Computed values

SrCu$_2$GeS$_3$Se (P1) by r2SCAN meta-GGA (remark: doubtful) => mean electronic relative permittivity 6.695, long-wavelength refractive index (mean over directions) 2.587